First-principles data

Q: What does r²SCAN give for tetragonal Nb$_{5}$Pd$_{2}$ (I4/mmm)?
A: The lattice parameter a is 3.302 angstrom, the cell length c is 22.02 angstrom, the mass density is 9.370 g/cm3, the ⟨d$_{NN}$⟩ is 2.777 angstrom and the smallest interatomic separation is 2.722 angstrom.

Q: What does r²SCAN give for Cd substituting for Cr in MnCrF5 (C2/c) (25% Cd)?
A: The lattice parameter a is 8.638 angstrom, the b is 6.325 angstrom, the cell length c is 7.495 angstrom, the average nearest-neighbor distance at the 6-coordinate dopant site is 2.182 angstrom and the atomic volume change ΔΩ/Ω$_{0}$ is 2.337 %.